CsFeO2 (space group Fd-3m) by HSE06 hybrid DFT -> computed direct gap Eg^dir 5.07 eV, mass density 4.73 g/cm^3
AgVNO5 (space group Cmmm) by r²SCAN+U+rVV10 -> computed direct gap Eg^dir 0.35 eV
Fe2Re4O16(O2)·12H2O (space group P-1) by HSE06 hybrid DFT -> computed direct gap Eg^dir 2.88 eV
K2Mn7Fe4O20(OH)2 (space group Cm) by r²SCAN+U -> computed direct gap Eg^dir 1.38 eV